First-principles data

tetragonal Sc4AsSe4 in I4/m, tetragonal by vdW-DF-cx → volume 22.1 Å³/atom
monoclinic niobium vanadium oxide (Nb3VO8) in C2/m, monoclinic by DFT-PBEsol → computed band gap 0.00 eV
orthorhombic ZrGeSSe3 in Cmc2_1, orthorhombic, 2D sheet, thickness of 2 layers by SG4 → ionization energy 4.89 eV
tetragonal YInBi2 intermetallic in P4/mmm, tetragonal, (110)-oriented surface, film thickness 5.9 Å by OFR2 → density of states within about 0.2 eV of the Fermi level 0.554 states/eV per atom